Computed values

epsilon-Cu3Sn [Pmmn, no. 59]
functional: r2SCAN
N(E) within ~0.2 eV of EF: 0.256 states/eV per atom